Simulation summary

hydroxylated monoclinic HfO2(-111), with 2.3 terminal OH, 2.3 bridging OH and 2.3 H2O per nm², F atom (bonded to Hf of the surface; accepting an H bond from O) of reacted NF3 (split into FNO (with O from the slab, with no bond to the surface) and 2 × F (on Hf)), coverage 0.76 per nm²; r²SCAN ΔSCF on r²SCAN+rVV10 geometries (remark: not checked against measurements; other products may be lower); chemical shift ΔE_b of the fluorine 1s binding energy relative to fluorine bonded to nitrogen in NF3 vapour -5.69 eV; initial-state term of ΔE_B(F 1s) relative to F attached to N in NF3 gas -3.83 eV; final-state relaxation contribution to the F 1s chemical shift from fluorine bonded to nitrogen in the free NF3 molecule -1.86 eV